DFT results

| Compound | Symmetry | Case | Method | Remark | Result |
|---|---|---|---|---|---|
| Al4CoCe | Cmcm | - | PET-OMat-S (machine-learned potential) | - | bulk modulus K 86 GPa |
| LaRbS2 | R-3m | same cell size and shape as RbLaSe2 | rMGGAC | doubtful | hole eff. mass (directional harmonic avg.) 0.964 m_e |
| tricarbon dioxide | Cmce | - | rev-vdW-DF2 | - | electron band mass 1.63 m_e |
| Pb2VTiS8 | P-3m1 | - | r2SCAN+D3(BJ) | - | E_form -0.66 eV/atom |